Computed values

According to r2SCAN, a nanosheet of cobalt dioxide (uniaxial strain of +1.6% in the sheet plane, transverse to the shortest primitive vector) (remark: doubtful: the cells may be in different spin or electronic states, so their differences needn't come from the stated change) has a largest local magnetic moment (spin contribution) of 0.948 Bohr magnetons.

At the PBE+U level, orthorhombic LiBiMnO4 (space group No. 74) shows a largest local magnetic moment (spin contribution) of 3.870 Bohr magnetons.